Simulation summary

r²SCAN gives monoclinic Pt₂Si₂Zn (space group C2/m) a C46 of -12.3 GPa.
r2SCAN shifted to the HSE06 gap + SOC gives Li4RaBi2 (space group R-3m) a n(E ⊥ c) at 589 nm of 3.70 and a refractive index at 589 nm for light polarized along c of 3.41.
r²SCAN gives triclinic Ag₃Al₄Ga₂ (space group P1̄) an Ag 4d PDOS per atom integrated over occupied states of 9.7, a silver 4d band centre (filled states only, Fermi level at zero) of -5.77 eV, a Ga 4s PDOS per atom integrated over occupied states of 1.2, a gallium 4s band centre (filled states only, Fermi level at zero) of -6.03 eV, a Ga 4p PDOS per atom integrated over occupied states of 2.3 and a gallium 4p band centre (filled states only, Fermi level at zero) of -4.18 eV.
r²SCAN predicts that orthorhombic CrIrPtV (space group Pmmm) has an interband part of Im ε(ω) at a photon energy of 0.5 eV of 35, an interband part of Im ε(ω) at a photon energy of 0.75 eV of 31, an interband part of Im ε(ω) at a photon energy of 1 eV of 28, an interband part of Im ε(ω) at a photon energy of 1.25 eV of 29, an interband part of Im ε(ω) at a photon energy of 1.5 eV of 29 and an interband part of Im ε(ω) at a photon energy of 2 eV of 35.
r²SCAN gives cubic Ni₂SnY (space group Fm3̄m) a ratio of absorption cross-section to particle volume for a small sphere suspended in water at wavelengths of 400 to 700 nm of 20 μm²/μm³ and a ratio of absorption cross-section to particle volume for a small sphere suspended in water at wavelengths of 700 to 1350 nm of 6.0 μm²/μm³.
r²SCAN gives orthorhombic BiGa₂O₈Ru (space group Cmmm) a bulk-to-shear modulus ratio of 2.21, a speed of sound (longitudinal) of 6.69 km s⁻¹, a shear-wave speed c_s of 3.55 km s⁻¹, a v_m of 3.97 km s⁻¹, a Debye temperature θ_D of 531 K and a minimum lattice thermal conductivity of 1.6 W m-1 K-1.
r2SCAN+rVV10 predicts that rhombohedral HgMnTe₂ (space group R3m) has a bare Drude plasma energy of 3.51 eV, a smallest principal Drude plasma energy ħω_p of 3.39 eV, a lowest plasmon energy ħω_pl of 15.51 eV, a quasi-static Q_LSPR (−ε_1/ε_2) at 633 nm of 0.02, a solar absorptance α_s (opaque) of 50 % and a light transmittance τ_v of a 10 nm layer of 35 %.
r²SCAN predicts that tetragonal FeIn₈Y₂ (space group P4/mmm) has a PDOS(E_F) of yttrium 4d orbitals per eV per atom of Y of 0.42, a PDOS(E_F) of iron 3d orbitals per eV per atom of Fe of 0.84, a PDOS(E_F) of indium 5s orbitals per eV per atom of In of 0.063 and a PDOS(E_F) of indium 5p orbitals per eV per atom of In of 0.19.
r²SCAN gives monoclinic Ga₂RuY₂ (space group C2/m) an interband part of Im ε(ω) at a photon energy of 0.5 eV of 52, an interband part of Im ε(ω) at a photon energy of 0.75 eV of 45, an interband part of Im ε(ω) at a photon energy of 1 eV of 33, an interband part of Im ε(ω) at a photon energy of 1.25 eV of 28, an interband part of Im ε(ω) at a photon energy of 1.5 eV of 26 and an interband part of Im ε(ω) at a photon energy of 2 eV of 15.
r²SCAN gives tetragonal P₂SSc₄Se (space group I4̄m2) a C11 of 234 GPa, a C12 of 35.7 GPa, a C13 of 34.8 GPa, a C33 of 206 GPa, a C44 of 53.5 GPa and a C66 of 56.4 GPa.
r²SCAN predicts that Sr2InZrO6 (space group P21/c) has a PDOS(E_F) of strontium 4d orbitals per eV per atom of Sr of 0.049, a PDOS(E_F) of indium 5s orbitals per eV per atom of In of 0.004, a PDOS(E_F) of indium 5p orbitals per eV per atom of In of 0.011, a PDOS(E_F) of zirconium 4d orbitals per eV per atom of Zr of 0.031 and a PDOS(E_F) of oxygen 2p orbitals per eV per atom of O of 1.04.
r²SCAN gives cubic Fe₁₇Ni₁₂ (space group I4̄3m) a Fe 3d PDOS per atom integrated over occupied states of 6.7, an iron 3d band centre (filled states only, Fermi level at zero) of -3.03 eV, a Ni 3d PDOS per atom integrated over occupied states of 8.8 and a nickel 3d band centre (filled states only, Fermi level at zero) of -2.68 eV.
r2SCAN+rVV10 gives hexagonal CsKRb₄Sb₂ (space group P6̄m2) a volume of 48.2 Å³ per atom.
r²SCAN predicts that tetragonal CuFe₂MnN (space group P4/mmm) has a shear modulus G of 57.4 GPa, a Young's modulus of elasticity of 155 GPa, a negative ratio of transverse to axial strain of 0.35, a mass per unit volume of 7.20 g cm⁻³, a bulk modulus B of 174 GPa and an A^U of 2.3.
r2SCAN+rVV10 shifted to the HSE06 gap gives monoclinic Ba₄OSb₂ (space group P2₁/m) a refractive index n for 589 nm light polarised at 19° to the c axis of 3.51, a refractive index along the b axis at 589 nm of 3.61 and a principal refractive index at 589 nm (40° from a) of 3.97.
r²SCAN predicts that tetragonal InNi₄ (space group I4/m) has a m(Ni) of 0.45 μ_B.